DFT results

At the HSE06 level, a (001)-oriented PtSeTe surface in P2_1/m, monoclinic (13.6 Å film) (remark: doubtful) shows a density of states within about 0.2 eV of the Fermi level of 0.239 states/eV per atom.

According to rev-vdW-DF2, a sheet of InSbS4 in P2/m (3 layers) has an electron affinity of 6.27 eV.